crystal & space group & method & energy relative to the Pmm2 structure [meV/atom] \\
\hline
Pb2ZrTiO6 & P4mm & PBEsol & -9.42 \\